* Cu1 Ge2 N3 (Cmc21, #36): r²SCAN mass per unit volume 6.19 g/cc, energy relative to the most stable decomposition products 110 meV per atom, energy of cohesion 4.36 eV/atom
* Ac4 Cu2 Te3 (C2/m, #12): r²SCAN mass per unit volume 7.93 g/cc, energy relative to the most stable decomposition products 4 meV per atom, energy of cohesion 4.42 eV/atom, DOS at EF 0.62 per eV per atom
* Be2 Cu1 Ga1 Hg1 Te5 (P21, #4): r2SCAN+rVV10 mass per unit volume 6.25 g/cc, energy relative to the most stable decomposition products 26 meV per atom, energy of cohesion 3.12 eV/atom
* C2 N5 Ti8 (P41212, #92): r²SCAN mass per unit volume 5.12 g/cc, energy relative to the most stable decomposition products -21 meV per atom, energy of cohesion 6.78 eV/atom, DOS at EF 0.29 per eV per atom
* Ag7 Ga7 Mo1 S12 Te4 Zn1 (P1, #1): r²SCAN mass per unit volume 5.12 g/cc, energy relative to the most stable decomposition products 123 meV per atom, energy of cohesion 3.35 eV/atom
* Au1 Ru1 V2 (P4/nmm, #129): r²SCAN mass per unit volume 11.35 g/cc, energy relative to the most stable decomposition products 71 meV per atom, energy of cohesion 4.98 eV/atom, DOS at EF 0.56 per eV per atom
* Be2 Mg1 S1 Se3 Zn1 (Pm, #6): r2SCAN+rVV10 mass per unit volume 3.97 g/cc, energy relative to the most stable decomposition products 53 meV per atom, energy of cohesion 3.87 eV/atom
* CuMg4O5 (C2/m): r2SCAN+U mass per unit volume 4.27 g/cc, energy relative to the most stable decomposition products 27 meV per atom
* Au1 Cu7 Gd1 La23 O48 (P1, #1): r2SCAN+U mass per unit volume 6.64 g/cc, energy relative to the most stable decomposition products 10 meV per atom
* CsPt2Sn3 (P-3m1): r²SCAN mass per unit volume 8.66 g/cc, energy relative to the most stable decomposition products 133 meV per atom, energy of cohesion 4.05 eV/atom, DOS at EF 0.34 per eV per atom
* Be1 Ga2 N4 Si1 (I-42m, #121): r²SCAN mass per unit volume 4.92 g/cc, energy relative to the most stable decomposition products 52 meV per atom, energy of cohesion 5.14 eV/atom
* ScHf3N4 (Cmmm): r²SCAN mass per unit volume 11.48 g/cc, energy relative to the most stable decomposition products 8 meV per atom, energy of cohesion 7.29 eV/atom, DOS at EF 0.27 per eV per atom
* Co8 Fe8 Ga5 Te4 (P4/mmm, #123): r²SCAN mass per unit volume 7.40 g/cc, energy relative to the most stable decomposition products 382 meV per atom, energy of cohesion 3.85 eV/atom, DOS at EF 0.47 per eV per atom
* As2 Lu1 Ni4 (P42/mnm, #136): r²SCAN mass per unit volume 9.81 g/cc, energy relative to the most stable decomposition products -6 meV per atom, energy of cohesion 4.72 eV/atom, DOS at EF 0.64 per eV per atom
* Ba1 Bi1 F1 Te2 (P21/m, #11): vdW-DF3-opt2 mass per unit volume 6.50 g/cc, energy relative to the most stable decomposition products 51 meV per atom
* Ba2 Co1 O6 Sb1 (P-6m2, #187): r2SCAN+U mass per unit volume 6.67 g/cc, energy relative to the most stable decomposition products 42 meV per atom
* Ba1 K3 O12 W4 (Im-3m, #229): r²SCAN mass per unit volume 7.93 g/cc, energy of cohesion 5.93 eV/atom, DOS at EF 0.242 per eV per atom
* As2 Mg7 Te6 Zn2 (P-4m2, #115): r2SCAN+rVV10 mass per unit volume 4.03 g/cc, energy relative to the most stable decomposition products 48 meV per atom, energy of cohesion 2.99 eV/atom
* Si4 Tc1 V1 (Cmmm, #65): r²SCAN mass per unit volume 5.74 g/cc, energy relative to the most stable decomposition products -8 meV per atom, energy of cohesion 5.44 eV/atom, DOS at EF 0.13 per eV per atom
* B1 Ni1 W1 (Pnma, #62): GGA-PBEsol mass per unit volume 13.82 g/cc, DOS at EF 0.57 per eV per atom
* K5NaIn2NHS5 (P1): r²SCAN mass per unit volume 2.57 g/cc, energy relative to the most stable decomposition products 55 meV per atom, energy of cohesion 3.17 eV/atom
* B12 F2 Mg3 Sc9 (P31m, #157): r²SCAN mass per unit volume 3.19 g/cc, energy relative to the most stable decomposition products 57 meV per atom, energy of cohesion 5.53 eV/atom, DOS at EF 0.43 per eV per atom
* ScHf6Zr3N12 (P2/m): LDA mass per unit volume 9.66 g/cc, energy relative to the most stable decomposition products 24 meV per atom, DOS at EF 0.24 per eV per atom
* rock-salt cadmium(II) oxide: r²SCAN mass per unit volume 8.18 g/cc, energy relative to the most stable decomposition products -339 meV per atom, energy of cohesion 3.21 eV/atom; vs experimental value: density 8.15 g/cm³ (293 K, crystalline), cohesive energy 147.5 kcal/mol (atomization energy per formula unit)